Simulation summary

Pt₄B₃ in C2/c, monoclinic by DFT (r2SCAN) → interband ε2 (3 eV) 14, interband ε2 (5 eV) 10
Mn₂FeGa in Fm3̄m, cubic by DFT (r2SCAN) → interband ε2 (3 eV) 15, interband ε2 (5 eV) 7.4
ThSiSe in I4/mmm, tetragonal by DFT (r2SCAN) → interband ε2 (0.5 eV) 24, interband ε2 (0.75 eV) 3.7, interband ε2 (1 eV) 1.4, interband ε2 (1.25 eV) 3.9, interband ε2 (1.5 eV) 5.6, interband ε2 (2 eV) 6.8
AgMgSn₂Se₄ in P2/m, monoclinic by DFT (r2SCAN) → interband ε2 (0.5 eV) 1.7, interband ε2 (0.75 eV) 6.4, interband ε2 (1 eV) 15, interband ε2 (1.25 eV) 4.7, interband ε2 (1.5 eV) 3.1, interband ε2 (2 eV) 7.2
Sr₂CuIn₈ in P4/mmm, tetragonal by DFT (r2SCAN) → interband ε2 (0.5 eV) 111, interband ε2 (0.75 eV) 81, interband ε2 (1 eV) 47, interband ε2 (1.25 eV) 46, interband ε2 (1.5 eV) 35, interband ε2 (2 eV) 17
BaCaAg₂Au₂ in P3̄m1, trigonal by DFT (r2SCAN) → interband ε2 (3 eV) 4.2, interband ε2 (5 eV) 5.0
ScNiIr in Imma by DFT (r2SCAN) → interband ε2 (3 eV) 13, interband ε2 (5 eV) 8.9
Pd7Bi2SbAs2 in I4/mmm by DFT (r2SCAN) → interband ε2 (0.5 eV) 62, interband ε2 (0.75 eV) 47, interband ε2 (1 eV) 42, interband ε2 (1.25 eV) 47, interband ε2 (1.5 eV) 32, interband ε2 (2 eV) 22
La₂Pd₄Zn₃Sn in P4̄m2, tetragonal by DFT (r2SCAN) → interband ε2 (3 eV) 8.7, interband ε2 (5 eV) 5.1
Sr2AuIn in P21/m by DFT (r2SCAN) → interband ε2 (0.5 eV) 56, interband ε2 (0.75 eV) 41, interband ε2 (1 eV) 35, interband ε2 (1.25 eV) 21, interband ε2 (1.5 eV) 17, interband ε2 (2 eV) 7.9
Zn₁₂InGa₇ in R3̄m, rhombohedral by DFT (r2SCAN) → interband ε2 (3 eV) 6.9, interband ε2 (5 eV) 1.4
Y₂NiPt₃In₂ in P3m1, trigonal by DFT (r2SCAN) → interband ε2 (0.5 eV) 93, interband ε2 (0.75 eV) 45, interband ε2 (1 eV) 28, interband ε2 (1.25 eV) 23, interband ε2 (1.5 eV) 19, interband ε2 (2 eV) 12
Gd₂Co₂Br in P6̄m2, hexagonal by DFT (r2SCAN) → interband ε2 (3 eV) 12, interband ε2 (5 eV) 4.8
Sr2MgCu3Sb4 in P-4m2 by DFT (r2SCAN) → interband ε2 (3 eV) 19, interband ε2 (5 eV) 8.3
CaYPt2Ga2 in P-3m1 by DFT (r2SCAN) → interband ε2 (0.5 eV) 67, interband ε2 (0.75 eV) 28, interband ε2 (1 eV) 24, interband ε2 (1.25 eV) 22, interband ε2 (1.5 eV) 14, interband ε2 (2 eV) 8.0
Na₂YF₆ in P6̄2m, hexagonal by DFT (r2SCAN) → interband ε2 (3 eV) 0.01, interband ε2 (5 eV) 0.00
SrPdAgGa₂ in P4/nmm, tetragonal by DFT (r2SCAN) → interband ε2 (0.5 eV) 40, interband ε2 (0.75 eV) 48, interband ε2 (1 eV) 46, interband ε2 (1.25 eV) 33, interband ε2 (1.5 eV) 22, interband ε2 (2 eV) 9.7
Ta₄Nb₄Mo₃ in C2/m, monoclinic by DFT (r2SCAN) → interband ε2 (0.5 eV) 103, interband ε2 (0.75 eV) 43, interband ε2 (1 eV) 26, interband ε2 (1.25 eV) 20, interband ε2 (1.5 eV) 21, interband ε2 (2 eV) 23
Hf₂NbAu in P4/mmm, tetragonal by DFT (r2SCAN) → interband ε2 (3 eV) 13, interband ε2 (5 eV) 11
DyPd₂Si₂ in I4/mmm, tetragonal by DFT (r2SCAN) → interband ε2 (3 eV) 7.5, interband ε2 (5 eV) 6.9
Sr₂Au₄InGa₃ in P4̄m2, tetragonal by DFT (r2SCAN) → interband ε2 (0.5 eV) 92, interband ε2 (0.75 eV) 38, interband ε2 (1 eV) 27, interband ε2 (1.25 eV) 24, interband ε2 (1.5 eV) 23, interband ε2 (2 eV) 19
PaRuAsH in P4/nmm, tetragonal by DFT (r2SCAN) → interband ε2 (0.5 eV) 26, interband ε2 (0.75 eV) 24, interband ε2 (1 eV) 24, interband ε2 (1.25 eV) 22, interband ε2 (1.5 eV) 23, interband ε2 (2 eV) 18
Fe₂Rh in I4/mmm, tetragonal by DFT (r2SCAN) → interband ε2 (0.5 eV) 14, interband ε2 (0.75 eV) 16, interband ε2 (1 eV) 26, interband ε2 (1.25 eV) 27, interband ε2 (1.5 eV) 26, interband ε2 (2 eV) 24
La₂SbO in P4/nmm, tetragonal by r2SCAN+rVV10 → interband ε2 (0.5 eV) 8.6, interband ε2 (0.75 eV) 3.4, interband ε2 (1 eV) 4.1, interband ε2 (1.25 eV) 5.4, interband ε2 (1.5 eV) 5.1, interband ε2 (2 eV) 3.2